| crystal | symmetry | theory | heat of formation [eV atom⁻¹] |
|---|---|---|---|
| BiSnF5 | P21/c, No. 14 | r2SCAN+rVV10 | -2.6 |
| Hf3In2Ga | Cmcm, No. 63 | r²SCAN | -0.3 |